DFT results

Formula & System & Functional & Remark & Result \\
\hline
amorphous InZnO_x (In/Zn = 1/1) & metal atom (of those within 4 Å) whose 1s level changes most at interstitial H (charge +1) & r2SCAN ΔSCF & not checked against measurements; a learned potential made the glass; some sites aren't minima in HSE06; some sites include a lasting rearrangement of the glass & Zn 2p XPS BE shift variability between sites where the probed atom is Zn (1 SD, n = 14) 0.31 eV \\
amorphous indium gallium zinc oxide with an atomic ratio of In:Ga:Zn = 1:2:1 & metal atom (of those within 4 Å) whose 1s level changes most at an O vacancy (charge +2) & r2SCAN ΔSCF & not checked against measurements; a learned potential made the glass; some sites include a lasting rearrangement of the glass & Zn 2p XPS BE shift variability between sites where the probed atom is Zn (1 SD, n = 12) 0.34 eV \\
amorphous InZnO_x (In/Zn = 1/2) & random atom, undefected & HSE06 ΔSCF on r2SCAN geometries & not checked against measurements; a learned potential made the glass & dispersion (1 s.d.) of zinc 2p core-level shifts among 14 sites 0.23 eV; ΔEB(Zn 2p) relative to the Zn average in the defect-free film (mean of the 9 sites coordinated to 4 O) 0.07 eV; ΔEB(Zn 2p) relative to the Zn average in the defect-free film (mean of the 3 sites coordinated to 5 O) -0.05 eV \\
amorphous indium gallium zinc oxide with an atomic ratio of In:Ga:Zn = 2:1:3 & metal atom (of those within 4 Å) whose 1s level changes most at interstitial H (charge +1) & r2SCAN ΔSCF & not checked against measurements; a learned potential made the glass; most sites include a lasting rearrangement of the glass & Zn 2p XPS BE shift variability between sites where the probed atom is Zn (1 SD, n = 13) 0.20 eV \\